crystal  symmetry  case  method  density of states within about 0.4 eV of the Fermi energy [states/eV per atom]  largest local magnetic moment (spin contribution) [Bohr magnetons]  magnetocrystalline anisotropy energy (MAE, easy axis positive) [meV per atom]  magnetocrystalline anisotropy energy density (positive for an easy axis) [MJ/m³]  orbital part of the moment on the most strongly magnetic element [Bohr magnetons]
tetragonal CrGeAl2  I4/mmm, no. 139  at 20 GPa  GGA-PBEsol  0.579  1.500  0.011  0.136  -0.016